DFT results

Cs2PbSnI6 [P4/m] by SevenNet-l3i5 (machine-learned potential) (remark: without LO-TO splitting) -> highest phonon wavenumber at q = 0 (without LO–TO splitting) 102 cm^-1
B3V3N8 [P-6], -4.5% uniaxial strain along [1-100], other dimensions held by r²SCAN -> strain-induced change in total energy 23.31 meV/atom, uniaxial tensile stress (negative in compression) -16.52 GPa